Simulation summary

substitutional N on an O site near the amorphous Al₂O₃/amorphous InGa₃Zn₂O₈ interface, distance to interface 1 = 6.3 Å, in a-InGa₃Zn₂O₈, nearest neighbors 1 × Ga, 2 × In, 1 × Zn by TASK (remark: one site in one model; shallow levels aren't counted; includes a wider rearrangement of the stack; a lower state of another sort isn't counted; a more oxidized form may be more stable) => energetically favored charge state with the Fermi level at the top of the valence band of amorphous InGa₃Zn₂O₈ 5 e, defect charge state with the Fermi level at the conduction band edge of amorphous InGa₃Zn₂O₈ -1 e
interstitial-type O defect near the boundary of non-crystalline HfO₂ on non-crystalline InGa₃Zn₂O₈, 0.0 Å into amorphous HfO₂ from interface 2, bonded to 2 O at charge +2 and to 2 Hf + 1 In + 1 Zn at charge -2 by TASK (remark: one site in one model; shallow levels aren't counted; includes a wider rearrangement of the stack; the defect moves or rebonds away from this site) => energetically favored charge state with the Fermi level at the top of the valence band of amorphous InGa₃Zn₂O₈ 0.00 e, defect charge state with the Fermi level at the conduction band edge of amorphous InGa₃Zn₂O₈ -2 e